Computed values

## Cd6S2Se3Te in Cm, under biaxial strain of +1.6% in the (001) plane, other dimensions fixed
DFT-LDA results
energy relative to the unstrained structure: 5.148 meV atom⁻¹
⟨σ∥⟩ (tension positive): 1.823 GPa

## Nb4W5Mo in P4/mmm, -2.4% uniaxial strain along [100], other dimensions held
PET-OMat-S (machine-learned potential) results
energy relative to the unstrained structure: 11.92 meV atom⁻¹
uniaxial stress σ (positive in tension): -9.738 GPa

## In2Ga3P4Sb in R3m, -4.5% strain along the [11-20] axis, no transverse cell relaxation
PET-MAD-S 1.6 (machine-learned potential) results
energy relative to the unstrained structure: 19.13 meV atom⁻¹
uniaxial stress σ (positive in tension): -5.791 GPa

## CdZrN2 in I41/amd, +0.5% uniaxial strain along [001]
DFT (PBEsol) results
energy relative to the unstrained structure: 0.057 meV atom⁻¹
uniaxial stress σ (positive in tension): 0.560 GPa

## MnTiVO4 in Cm, (010)-plane biaxial strain: +1.6%
MACE-MPA-0 (machine-learned potential) results
energy relative to the unstrained structure: 4.392 meV atom⁻¹
⟨σ∥⟩ (tension positive): 3.836 GPa

## LaYScAlO6 in R3, -0.5% uniaxial strain along [11-20]
r2SCAN+rVV10 results
energy relative to the unstrained structure: 0.261 meV atom⁻¹
uniaxial stress σ (positive in tension): -1.162 GPa

## Pb3Sn2Se5 in I4/mmm, under biaxial strain of +1% in the (001) plane, other dimensions fixed
vdW-DF2 results
energy relative to the unstrained structure: 2.025 meV atom⁻¹
⟨σ∥⟩ (tension positive): 1.009 GPa

## Sc5Ge3 in P6_3/mcm, (0001)-plane biaxial strain: -3%
PET-OMAD-S (machine-learned potential) results
energy relative to the unstrained structure: 26.11 meV atom⁻¹
⟨σ∥⟩ (tension positive): -7.593 GPa